* Y$_3$ScO$_6$ (R$\bar{3}$): LDA effective mass of electrons 0.55 mₑ
* Pt3HgIn2 (P4/mmm): LDA mean density of states in a window of roughly ±0.2 eV centred on E$_F$ 0.465 states/eV per atom
* TaCo$_2$ (Fd$\bar{3}$m): HSE06 net magnetization 0.72 Bohr magnetons per atom
* Pb$_2$ZnTe$_3$ (Immm): r2SCAN enthalpy of formation -0.37 eV per atom
* ScBN$_2$ (P2$_1$/m): r2SCAN+rVV10 mean density of states in a window of roughly ±0.2 eV centred on E$_F$ 0.269 states/eV per atom
* Mn2CuAu3 (Cmmm), +3.6% shear strain between [001] and [100]: mTASK mean density of states in a window of roughly ±0.4 eV centred on E$_F$ 0.298 states/eV per atom, largest atomic spin magnetic moment 4.431 Bohr magnetons
* SrCaRu$_2$O$_6$ (C2/m): HSE06 calculated energy gap 0.00 eV
* K$_4$Ag$_3$AuZr$_2$S$_8$ (C2), +1.6% strain along [001], no Poisson relaxation: PBEsol average nearest-neighbour interatomic distance 2.665 Å, minimum distance from S to its nearest neighbors 2.418 Å, longest center-to-vertex distance in the S coordination polyhedron 2.556 Å